When Be on the B site (Be_B) in a sheet of B2 O6 U1 (1 in 6) is calculated with N12, the calculated widest gap near the Fermi level is 2.038 eV and the calculated gap between filled and empty levels is 0.049 eV.
We ran PET-MAD-S 1.6 (machine-learned potential) on a neutral vacancy on the As sublattice (V_As) in As1 Sc3 Te3 (space group P2_1/m) (28-atom cell, from the pure elements) and found that its defect formation energy is 4.2 eV.